wurtzite GaN, boron–gallium complex (B_Ga–Ga_i) by hybrid DFT (HSE06) (remark: B_Ga–Ga_i(+3) has rearranged away from the named sites) -> metastable transition level ε(2+/3+) measured from the VBM 2.61 eV, metastable transition level ε(2+/3+) measured down from the CBM 0.59 eV